| crystal | space group | system | functional | remark | net spin on all the Al atoms [electrons] | net spin on all the C atoms [electrons] | net spin on all the O atoms [electrons] | net spin on all the Y atoms [electrons] |
|---|---|---|---|---|---|---|---|---|
| alpha-Al₂O₃ | R3̄c, No. 167 | C_O–Y_Al complex, spin-1/2 center with charge +1 and roughly C1 symmetry | HSE06 hybrid DFT | a lower, rearranged state exists | 0.07 | 0.70 | 0.19 | 0.04 |